Calculated properties

At the r2SCAN level, Nb8PdSi2Sb4 in I-42m shows an E_form of -0.53 eV/atom.
At the r2SCAN+rVV10 level, LaSb3O6(PO4)2 in R-3m shows an E_form of -2.22 eV/atom.
According to r2SCAN, LiLa2NiO6 in R-3 has an E_form of -2.50 eV/atom.
At the r2SCAN level, Ba2RuGe3 in P-62m shows an E_form of -0.37 eV/atom.
According to r2SCAN, CsCl-type LiAu in Pm-3m has an E_form of -0.53 eV/atom.
According to r2SCAN, IrB in Pnma has an E_form of -0.25 eV/atom.
At the r2SCAN level, NaCuAl2S4 in Pmn21 shows an E_form of -1.14 eV/atom.
At the r2SCAN level, Cu9Au2Ge in P4/mmm shows an E_form of -0.01 eV/atom.
At the r2SCAN level, CsCa2Nb3O10 in P21/c shows an E_form of -3.06 eV/atom.
At the r2SCAN level, Ni6Sn2Si in P-62m shows an E_form of -0.23 eV/atom.
At the r2SCAN level, TaCo4Al3 in I4/mmm shows an E_form of -0.49 eV/atom.
According to r2SCAN, RaTm2Se4 in Pnma has an E_form of -2.25 eV/atom.
According to r2SCAN+rVV10, NaSn6Ge24MoTe32 in Cm has an E_form of -0.09 eV/atom.
When NbO2 (I41/a) is measured, the formation enthalpy is -812 kJ/mol (298 K). At the r2SCAN level, NbO2 in Pna21 shows an E_form of -2.78 eV/atom.
At the r2SCAN+rVV10 level, HgZnSeS in R3m shows an E_form of -0.53 eV/atom.
According to r2SCAN, Ac2O2S in P-3m1 has an E_form of -3.41 eV/atom.
At the r2SCAN level, HoIrGe in Pnma shows an E_form of -1.04 eV/atom.
According to r2SCAN, Lu5Co4Ge10 in P4/mbm has an E_form of -0.58 eV/atom.
At the r2SCAN+U+rVV10 level, Ca5Mg4V6O24 in I4122 shows an E_form of -2.94 eV/atom.
At the r2SCAN+rVV10 level, TbIrSe3 in Cmcm shows an E_form of -1.24 eV/atom.
At the r2SCAN level, In4Ga2SbAs5 in Pmm2 shows an E_form of -0.36 eV/atom.
At the r2SCAN level, La2CdAsP3 in P21 shows an E_form of -1.08 eV/atom.
At the PBEsol level, ordered TiGe0.5Si1.5 in Pmma shows an E_form of -0.63 eV/atom.
According to PBEsol, Zr14O3N13 in Pm has an E_form of -2.08 eV/atom.